{"compound": "Li4HgGeO4", "space_group": "C2/m", "method": "DFT (PBE)", "average DOS within approximately ±0.2 eV of the Fermi level [states/eV per atom]": 0.163}
{"compound": "Ni6Si2Ge", "space_group": "P-6", "system": "on the lattice of Pd6Si2Ge", "method": "MS2", "average DOS within approximately ±0.2 eV of the Fermi level [states/eV per atom]": 0.357}
{"compound": "NiFe", "space_group": "P4/nmm", "system": "+2% biaxial strain in the (110) plane", "method": "DFT (PBE)", "average DOS within approximately ±0.2 eV of the Fermi level [states/eV per atom]": 0.928, "average band velocity magnitude at EF [10⁵ m/s]": 3.007, "degree of spin polarisation around EF [%]": -54.98, "largest local spin magnetic moment μ_spin [μB]": 2.637, "strain-induced change in total energy [meV per atom]": 3.153, "mean in-plane stress (negative in compression) [GPa]": 2.127, "observed": "unstrained Fe0.5Ni0.5 (alloy, Fm-3m): ordered moment = 2.54 μB (single crystal, for Fe, 300 K, disordered, neutron scattering)"}
{"compound": "Ga2AlNAs2", "space_group": "Cm", "method": "DFT (PBEsol)", "average DOS within approximately ±0.2 eV of the Fermi level [states/eV per atom]": 0.035}
{"compound": "MnFeAlAs", "space_group": "P2_1", "system": "-1% uniaxial strain along [100]", "method": "WC", "average DOS within approximately ±0.2 eV of the Fermi level [states/eV per atom]": 0.578, "degree of spin polarisation around EF [%]": -58.65, "largest local spin magnetic moment μ_spin [μB]": 2.044}
{"compound": "ReRu", "space_group": "P3m1", "method": "DFT (PBEsol)", "average DOS within approximately ±0.2 eV of the Fermi level [states/eV per atom]": 0.752}
{"compound": "ScAg2", "space_group": "I4/mmm", "method": "DFT (PBEsol)", "average DOS within approximately ±0.2 eV of the Fermi level [states/eV per atom]": 0.390, "average band velocity magnitude at EF [10⁵ m/s]": 5.233}
{"compound": "YH2", "space_group": "Fm-3m", "system": "on the lattice of LaH2", "method": "DFT (PBEsol)", "average DOS within approximately ±0.2 eV of the Fermi level [states/eV per atom]": 0.281, "average band velocity magnitude at EF [10⁵ m/s]": 5.539}
{"compound": "NbWGeSi3", "space_group": "Amm2", "system": "+3.6% biaxial strain in the (100) plane", "method": "DFT (PBEsol)", "average DOS within approximately ±0.2 eV of the Fermi level [states/eV per atom]": 0.289, "strain-induced change in total energy [meV per atom]": 53.26, "mean in-plane stress (negative in compression) [GPa]": 15.22}
{"compound": "PbZn2PSb", "space_group": "P4mm", "system": "at 4 GPa", "method": "DFT-LDA", "average DOS within approximately ±0.2 eV of the Fermi level [states/eV per atom]": 0.380}
{"compound": "MoWN2", "space_group": "P-6m2", "system": "+0.8% biaxial strain in the (10-10) plane", "method": "DFT (PBEsol)", "average DOS within approximately ±0.2 eV of the Fermi level [states/eV per atom]": 0.534, "strain-induced change in total energy [meV per atom]": 3.082, "mean in-plane stress (negative in compression) [GPa]": 6.217}
{"compound": "CdCo3O4", "space_group": "Pm-3m", "method": "PW91", "remark": "not the ground state", "average DOS within approximately ±0.2 eV of the Fermi level [states/eV per atom]": 1.555, "degree of spin polarisation around EF [%]": -82.57, "largest local spin magnetic moment μ_spin [μB]": 2.555}